{"compound": "orthorhombic Fe3PtPd2", "space_group": "No. 65", "method": "DFT-LDA", "remark": "doubtful: it includes the strain energy of another functional's geometry", "E_form [eV atom⁻¹]": 0.0}
{"compound": "tetragonal ordered In0.75Ga0.25N", "space_group": "No. 121", "method": "SOGGA11", "E_form [eV atom⁻¹]": 0.2}
{"compound": "monoclinic Cu2CdGeS2Se2", "space_group": "No. 5", "method": "optB88-vdW", "remark": "doubtful: it includes the strain energy of another functional's geometry", "E_form [eV atom⁻¹]": -0.4}
{"compound": "trigonal SnIn4S7", "space_group": "No. 164", "method": "rVV10", "E_form [eV atom⁻¹]": -0.6}